Computed values

formula & system & theory & remark & initial-state O 1s binding-energy shift (relative to its element's mean in the defect-free film) [eV] & initial-state O 1s binding-energy shift (relative to the same atom without the defect) [eV] \\
\hline
amorphous InGaZnO4 (cooled at 3 K/ps) & O atom (bonded to 3 Ga and 1 Zn; 3.00 Å from the defect) at an O vacancy holding two H (charge 0; as two H on metals; the missing O was bonded to 2 In and 1 Ga; nearest metals Ga at 1.9 Å, In at 2.0 Å, In at 2.5 Å, Zn at 3.1 Å and Ga at 3.4 Å) & r2SCAN & not checked against measurements; a learned potential made the glass; with the core hole its sign may differ & 0.55 & -0.01 \\